DFT results

Crystal & System & Theory & Remark & Minimum adsorbate–surface Nb–Si distance [angstrom] & Minimum adsorbate–surface Cl–Si distance [angstrom] & Maximum Nb-Cl bond length within the adsorbate [angstrom] \\
\hline
NbCl5 adsorbed on the Si-terminated NbSi2(10-12) surface precovered with 13.7 Si atoms/nm² & 1.53 nm² cell & rev-vdW-DF2 & a ligand has nearly left the adsorbed molecule; the layer has a lower arrangement that the search missed & 2.72 & 2.21 & 2.93 \\